First-principles data

With DD-r²SCANH, we obtain for Be2SSe (space group P-4m2, No. 115) (under 4.5 GPa pressure) a calculated band gap of 3.83 eV.
Calculations on OS2W (space group P6/mmm, No. 191) with HSE yield a calculated band gap of 0.00 eV.
With HSE, we obtain for CGeSi2 (space group Pmn2_1, No. 31) (uniaxial strain ∥ [010]: -1.2%) a calculated band gap of 0.00 eV.
With TASK, we obtain for HgF2 (space group Fm-3m) a calculated band gap of 2.75 eV.
With SCAN, we obtain for BeMg4Se5 (space group I-4) a calculated band gap of 3.41 eV.
With HSE, we obtain for LiAgGa2S4 (space group I-42m) a calculated band gap of 2.63 eV.
With DD-r²SCANH, we obtain for Al3Ca2GaTe8 (space group Pm, No. 6) a calculated band gap of 2.01 eV.
With HSE, we obtain for Ti4InMgC2 (space group P-6m2) a calculated band gap of 0.00 eV.